Computed values

Crystal; Space group; System; Method; Result
YRh2NiB; P2/m; Ga incorporated on the B sublattice, 1 of 6 replaced; r²SCAN; "lattice constant a 4.019 Å; lattice constant b 4.247 Å; lattice constant c 4.241 Å; mean distance from the doped site to its 6 nearest neighbours 2.295 Å; change in volume per atom 4.278 %"
PbCd5Se6; R3; neutral Se self-interstitial, 24-atom host supercell, chemical potentials taken from the elemental phases; PBEsol; formation energy 0.9 eV